crystal, space group, method, remark, result
ScZrRuIr, "F-43m, no. 216", MS-B86bl, doubtful, avg. Fermi velocity vF 3.649 10⁵ m/s
MgLaAuGa, "F-43m, no. 216", HSE06, -, avg. Fermi velocity vF 7.678 10⁵ m/s; Hill-averaged shear modulus GH 18.81 GPa; E_Hill 51.53 GPa; C11 90.83 GPa; C12 53.58 GPa; C44 18.93 GPa
TaAl, "Cmcm, no. 63", HSE06, doubtful, avg. Fermi velocity vF 6.670 10⁵ m/s
InAu2Sb, "Pmmm, no. 47", PBEsol, -, avg. Fermi velocity vF 10.31 10⁵ m/s